{"compound": "Ti₃Bi₃LaO₁₂", "space_group": "Pc", "method": "r2SCAN+rVV10", "modulus of rigidity (G) [GPa]": 62, "Young's modulus (Y) [GPa]": 155}
{"compound": "V3Mn2Ru", "space_group": "P4/mmm", "method": "r2SCAN+rVV10", "crystal density [g/cm3]": 7.63, "E_hull (compound itself excluded from the hull) [meV per atom]": 20, "cohesive energy of the solid [eV atom⁻¹]": 4.98, "density of states at the Fermi energy [per eV per atom]": 0.64}
{"compound": "Ta₆Ba₄O₁₉", "space_group": "I23", "method": "the Bethe-Salpeter equation (on r2SCAN's bands)", "S1 exciton binding energy (BSE) [eV]": 0.342, "energy of the lowest singlet exciton relative to the lowest triplet [meV]": 1.0, "splitting between the lowest singlet and the first non-dark singlet [meV]": 215}
{"compound": "AuPt₃", "space_group": "R3̄m", "method": "DFT-r2SCAN", "cell volume per atom [A^3/atom]": 15.8}
{"compound": "Ta₃YO₉", "space_group": "P2₁/m", "method": "DFT-r2SCAN", "cell volume per atom [A^3/atom]": 12.4}
{"compound": "TiBaOF₄", "space_group": "Pca2₁", "method": "DFT-HSE06", "calculated direct gap Eg^dir [eV]": 6.04, "calculated Eg (with SOC) [eV]": 6.03, "crystal density [g/cm3]": 4.21, "E_hull (compound itself excluded from the hull) [meV per atom]": 40}
{"compound": "LaOSe", "space_group": "Cmce", "method": "r2SCAN+rVV10", "max. AOFM for longitudinal acoustic waves [10⁻¹⁵ s³/kg]": 19.74, "highest value of the Brillouin figure n⁷p²/(ρv) [10⁻⁹ m² s/kg]": 711.2, "pressure coefficient of the mean refractive index [10⁻³ per GPa]": 7.82, "maximum stress-optic constant C [per TPa]": 10.5}
{"compound": "zinc-blende gallium(III) phosphide", "method": "DFT-r2SCAN", "highest principal lattice thermal conductivity (LTC) at 300 K from an r2SCAN phonon BTE calculation [W m⁻¹ K⁻¹]": 101.94}
{"compound": "SnMnCaO₄", "space_group": "Pmc2₁", "method": "r2SCAN+U", "ΔHf [eV atom⁻¹]": -2.39}
{"compound": "digallium tritelluride (Ga₂Te₃)", "space_group": "Cc", "method": "HSE06 with spin-orbit coupling", "energy gap Eg from HSE06 with spin-orbit interaction [eV]": 1.05}
{"compound": "AgNi₂La₂ (061) surface", "space_group": "Cmmm", "system": "no spin", "method": "DFT-r2SCAN", "WF [eV]": 2.79}
{"compound": "Cu₂ThP₂", "space_group": "P3̄m1", "system": "bands: hse06, direction: fastest, kelvin: 300, field: 100, length: 50, screening: 0.04", "method": "ensemble Monte Carlo (on r2SCAN's valleys corrected by HSE06, with an input set by hand)", "remark": "with an input chosen by hand", "maximum of the electron velocity–field curve [10⁷ cm/s]": 1.24, "applied field needed to bring electrons to 90% of their highest drift velocity [kV/cm]": 26, "relative decrease in electron velocity between the peak-velocity field and twice that field [%]": 16, "electron drift velocity at 100 kV/cm [10⁷ cm/s]": 0.98, "average energy per electron in an electric field of 100 kV/cm [eV]": 0.258, "average electron velocity over the first 50 nm at 100 kV/cm [10⁷ cm/s]": 1.45}
{"compound": "ZnTe", "space_group": "F-43m", "method": "HSE06, with r2SCAN's spin-orbit correction", "calculated energy gap of the photodiode's absorbing layer [eV]": 2.05}
{"compound": "TiGaO₃", "space_group": "P3̄", "method": "DFT-r2SCAN", "ΔHf [eV atom⁻¹]": -2.67}
{"compound": "SnSe2", "space_group": "Fdd2", "observed": "SnSe2 (P-3m1): band gap 1.05 eV (approximate value); SnSe2 (phase not stated): smallest direct gap 1.97 eV (single crystal, 77 K, allowed direct transitions, n-type, optical absorption); SnSe2 (trigonal, P-3m1): density 6.01 g/cm³", "method": "HSE06+D3", "calculated direct gap Eg^dir [eV]": 2.44, "calculated Eg (with SOC) [eV]": 2.32, "crystal density [g/cm3]": 4.74, "E_hull (compound itself excluded from the hull) [meV per atom]": 115}
{"compound": "SnAg₃", "space_group": "I4/mmm", "method": "r2SCAN, with independent particles", "thin-film extinction coefficient (k) at λ = 193 nm": 1.50, "refractive index n of the film at 193 nm": 1.06}
{"compound": "Al₃FeHo₂", "space_group": "R3̄m", "method": "r2SCAN+rVV10", "remark": "4f moments left out", "largest site-resolved magnetic moment [μB]": 2.78, "saturation magnetization [T]": 0.26, "absolute spin polarisation at the Fermi level [%]": 21, "energy by which FM order is favored over the best competing order [meV per magnetic atom]": 17}
{"compound": "Tc₂Cr₃InSe₈", "space_group": "R3̄m", "method": "DFT-r2SCAN", "crystal density [g/cm3]": 5.98, "E_hull (compound itself excluded from the hull) [meV per atom]": 276, "cohesive energy of the solid [eV atom⁻¹]": 3.68}
{"compound": "ZnCuAgGeTe₄", "space_group": "I4̄", "method": "DFT-r2SCAN", "remark": "without LO-TO splitting", "highest optical phonon frequency at Γ [cm^-1]": 218}
{"compound": "NaPb3", "space_group": "Pm-3m", "method": "DFT-r2SCAN", "ΔHf [eV atom⁻¹]": -0.16}
{"compound": "InNi₂Sc₂", "space_group": "P4/mbm", "method": "r2SCAN with the coupling to phonons", "Sommerfeld constant γ from r2SCAN [mJ/(mol K²)]": 6.89}
{"compound": "orthorhombic molybdenum hexafluoride (101) surface", "method": "r2SCAN+rVV10", "specific surface energy [J/m2]": 0.13}
{"compound": "Co₂CaSi₂", "space_group": "I4/mmm", "method": "DFT-r2SCAN", "crystal density [g/cm3]": 4.83, "E_hull (compound itself excluded from the hull) [meV per atom]": -49, "cohesive energy of the solid [eV atom⁻¹]": 4.71, "density of states at the Fermi energy [per eV per atom]": 0.32}
{"compound": "Ti₅Fe₁₁O₂₄", "space_group": "P1", "method": "r2SCAN+U", "cell volume per atom [A^3/atom]": 10.4}